With HSE06, we obtain for substitutional Ag on the Zr site (AgZr) in monoclinic ZrO2 [P21/c] (spin state with total moment 0 μB for defect charge -1 and 1 μB for defect charge -2) (remark: such values missed their lab check) a relaxation energy (charge -1, from the geometry of charge -2) of 1.15 eV, a Huang Rhys factor (charge -1, from the geometry of charge -2) of 31, an effective phonon energy (charge -1, along the -1/-2 configuration coordinate) of 31 meV, a relaxation energy (charge -2, from the geometry of charge -1) of 1.23 eV, a Huang Rhys factor (charge -2, from the geometry of charge -1) of 36 and an effective phonon energy (charge -2, along the -1/-2 configuration coordinate) of 29 meV.

Calculations on N2O on CO-precovered Mo(110) (10.7 CO/nm²) (lateral cell area: 1.12 nm²) with r²SCAN+rVV10//rev-vdW-DF2 (remark: the same calculation in rev-vdW-DF2 missed its lab check on clean surfaces; an adsorbed state may be short-lived) yield an adsorption energy (negative if bound) of -1.64 eV.

Calculations on atomic I adsorbed on Ni-terminated δ-Ni2Si(100) (axes b < a < c) precovered with 2.9 PF3 per nm² (lateral cell area: 1.05 nm²) with RPBE//rev-vdW-DF2 (remark: the same calculation in rev-vdW-DF2 missed its lab check on clean surfaces) yield an adsorption energy (negative if bound) of -2.17 eV and a change in adsorption energy from the clean surface (positive if weaker) of 0.37 eV.

Calculations on substitutional Te on the O site (TeO) in cubic In2O3 (spin state with total moment 0 μB for defect charge +2 and 1 μB for defect charge +1) with HISS (remark: one charge is never the lowest (negative U); this method missed its lab check) yield a transition level above valence band (+2/+1) of 2.88 eV and a transition level below conduction band (+2/+1) of 0.66 eV.

With ωB97M-V/SMD//B3LYP-D4, we obtain for Ge-Ge bond cleavage by F⁻ in the germanium cluster model Ge(GeH3)(OH)2-GeH3 in water (1 extra explicit H2O, 1 M etchant, associative mechanism) (remark: this method missed its lab check; with so few waters the separated reactants lie too high, so the etchant seems too reactive) an electronic energy of the product complex relative to the separated reactants of -53.5 kJ/mol.

With r2SCAN, we obtain for an O atom (bonded to 1 In and 2 Zn; 3.26 Å from the defect) at an O vacancy with one H 4.1 Å away (charge -1; as H on metal; the missing O was bonded to 2 In and 2 Zn; the metals nearest to the vacant site are Zn at 1.6 Å, In at 1.8 Å, In at 2.5 Å, In at 3.1 Å and Zn at 3.3 Å) in amorphous indium zinc oxide with an atomic In:Zn ratio of 1:1 (remark: not checked against measurements; a learned potential made the glass; metals trap two of the electrons, and in HSE06 such forms are almost never as stable as charge +1; without the cell's charged background, about 0.2 eV higher per unit of positive charge; with the core hole its sign may differ) an initial-state O 1s binding-energy shift (relative to its element's mean in the defect-free film) of -0.42 eV and an initial-state O 1s binding-energy shift (relative to the same atom without the defect) of 0.02 eV.

Calculations on an extra Ti atom in amorphous La2O3 (charge +4, Fermi level at mid-gap, mean over cells' lowest sites) with PBEsol on r²SCAN geometries (remark: not checked against measurements; a learned potential made the glass; the glass settled further in some cells; this method may prefer other sites) yield a solution energy (against bulk Ti) of -5.33 eV and a solution energy (against a free Ti atom) of -11.15 eV.

With r2SCAN, we obtain for an interface-adjacent H interstitial in the HfO2/GaAs(110) heterostructure (6.2 Å into the GaAs from interface 2, the lower (110) face of GaAs against HfO2, bonded to 1 As + 1 Ga at charge +1, bonded to 1 Ga at charge -1) (remark: one site in one model; shallow levels aren't counted; its depth differs with its charge) a stable charge with the Fermi level at the VBM of GaAs of 1 e and a stable charge with the Fermi level at the CBM of GaAs of -1 e.

Calculations on gaseous La(SMe)3 (name: tris(methanethiolato)lanthanum) with G0W0@ωB97X-D3(BJ)//ωB97X-D3(BJ) (remark: not checked against measurements) yield a binding energy of occupied level 1 (counted from the highest, with levels of like energy grouped) of 8.6 eV, a binding energy of occupied level 2 (counted from the highest, with levels of like energy grouped) of 9.0 eV, a binding energy of occupied level 3 (counted from the highest, with levels of like energy grouped) of 9.2 eV, a binding energy of occupied level 4 (counted from the highest, with levels of like energy grouped) of 12.3 eV, a binding energy of occupied level 5 (counted from the highest, with levels of like energy grouped) of 14.9 eV and a binding energy of occupied level 6 (counted from the highest, with levels of like energy grouped) of 19.4 eV.

Calculations on an interstitial C defect in the near-interface region of a SiO2/4H-SiC(1-100) stack (0.6 Å into amorphous SiO2 from interface 2, bonded to 1 O + 1 Si at charge +2 and to 3 Si at charge -2) with r2SCAN (remark: one site in one model; includes a wider rearrangement of the stack; the same calculation in HSE06 missed its lab check) yield an effective correlation energy U (charge 0) of 2.01 eV.

With r²SCAN ΔSCF, we obtain for an O atom (neighbours Ga at 1.92 Å (which has 4 O), In at 2.24 Å (5 O), In at 2.24 Å (6 O), In at 2.27 Å (6 O); 1.68 Å from the defect) at an O vacancy with one H 3.7 Å away (charge +1; as H on metal; the missing O was bonded to 3 In and 2 Zn; the metals nearest to the vacant site are Zn at 2.2 Å, In at 2.2 Å, In at 2.3 Å, In at 2.5 Å and Zn at 2.5 Å) in amorphous oxide with a metal composition of In:Ga:Zn = 2:1:3 (remark: not checked against measurements; a learned potential made the glass; without the cell's charged background, about 0.2 eV higher per unit of positive charge) a core-level O 1s binding-energy shift (relative to its element's mean in the defect-free film) of 0.11 eV.

With rev-vdW-DF2, we obtain for an ordered monolayer of the thiol C6HF5S (R-SH → RS* + ½ H2, R = pentafluorophenyl) on pristine RuAl(110) (areal density 2.66 nm⁻², 1-molecule supercell) (remark: this kind of calculation missed its lab check; r2SCAN+rVV10's magnetism here may be an artefact; such tilts were far too large; a packing with broken molecules is lower, so the layer may not last) a tilt of the tails from the surface normal of 46 degrees.